Crystal & Method & Remark & Result \\
\hline
dilute Zr in Al (520 °C, +0.5 GPa) & VASP (PBE) & positive pressure is hydrostatic tension & barrier for the solute jump into a neighboring vacancy 1.02 eV; attempt frequency ν$_0$ 5.18 THz; solute tracer diffusion activation energy 1.73 eV; log₁₀[D$_{solute}$/(cm² s⁻¹)] -12.61 \\
dilute solid solution of aluminum in copper at 650 °C & DFT-PBEsol & - & barrier for the solute jump into a neighboring vacancy 0.613 eV; relaxation volume of the solute 2.55 Å³ \\